Ga3AlN3As [Pm], +1.2% biaxial strain in the (001) plane; r²SCAN; lowest optical phonon at the zone centre (negative if imaginary): 72.06 cm⁻¹
Dy2Ni2Te [P-6m2]; PET-OMat-S (machine-learned potential); lowest optical phonon at the zone centre (negative if imaginary): 69.14 cm⁻¹
Al3 Rh4 Ti1 [P4/mmm]; PET-OMat-S (machine-learned potential); lowest optical phonon at the zone centre (negative if imaginary): 115.2 cm⁻¹
Hg1 Te5 Zn4 [R3m], +3% strain applied along the [11̄00] axis; MACE-MPA-0 (machine-learned potential); lowest optical phonon at the zone centre (negative if imaginary): 22.71 cm⁻¹
Al6 Cu1 Ti1 [Fm3̄m]; HSE06; lowest optical phonon at the zone centre (negative if imaginary): 72.58 cm⁻¹
CaLaPdZn [F-43m]; HSE06; lowest optical phonon at the zone centre (negative if imaginary): 51.05 cm⁻¹
Hg4 Pb1 Se4 Te1 [I4̄m2], constrained to the CdHg₄Se₄Te lattice; PBEsol; lowest optical phonon at the zone centre (negative if imaginary): -28.68 cm⁻¹
Ge1 Si2 Sn2 [R3m], -1.6% strain applied along the [0001] axis; r²SCAN; lowest optical phonon at the zone centre (negative if imaginary): 37.84 cm⁻¹
Ba6 S5 [C2/m]; r²SCAN; lowest optical phonon at the zone centre (negative if imaginary): 64.35 cm⁻¹
Al6 Ca1 Pd1 [P4/mmm], (001) biaxial strain, ε = -0.8%; HSE06; lowest optical phonon at the zone centre (negative if imaginary): 110.3 cm⁻¹
In3 Te4 [R3̄m], (0001) biaxial strain, ε = -0.5%; rVV10; lowest optical phonon at the zone centre (negative if imaginary): 16.48 cm⁻¹
Cu2InGaSe2Te2 [C2]; r²SCAN; lowest optical phonon at the zone centre (negative if imaginary): 55.66 cm⁻¹
Lu₂Hf₂O₇ (lutetium hafnate) [C2/m], constrained to the La₂Hf₂O₇ lattice; HSE06; lowest optical phonon at the zone centre (negative if imaginary): 74.23 cm⁻¹
Al6 As1 P5 [C222], +1.6% strain applied along the [010] axis; PBEsol; lowest optical phonon at the zone centre (negative if imaginary): 107.5 cm⁻¹; mean lattice thermal conductivity at 300 K: 39.09 W/(m K); mean lattice thermal conductivity at 300 K with a single isotope of each element: 39.09 W/(m K)
Hg3Zn2Te5 [R3m]; Stillinger-Weber (force field); lowest optical phonon at the zone centre (negative if imaginary): 22.95 cm⁻¹
Bi2 O1 Sr4 [I4mm]; r²SCAN; lowest optical phonon at the zone centre (negative if imaginary): 54.38 cm⁻¹; mean electronic relative permittivity: 8.084; long-wavelength refractive index (mean over directions): 2.843